[ωB97X-D3(BJ)] gaseous MgS⁺, doublet, cation of: magnesium monosulfide: distance between the magnesium and sulfur atoms = 2.223 Å
[ωB97X-D3(BJ)] gaseous Mg(SMe)2, name: bis(methanethiolato)magnesium: r(Mg-S) (center to ligand) = 2.272 Å, bond angle ∠(S–Mg–S) = 179 degrees
[ωB97X-D3(BJ)] gaseous MgS, name: magnesium monosulfide: distance between the magnesium and sulfur atoms = 2.119 Å